DFT results

formula; space group; case; functional; result
iridium aluminum oxide (IrAlO4); I41md; -; HSE06; density of states N(E) averaged over approximately EF ± 0.4 eV 0.168 states/eV per atom
PtGeTe; Pca21; (010) surface plane, 12.6 Å film; r2SCAN; specific surface energy 0.58 J m-2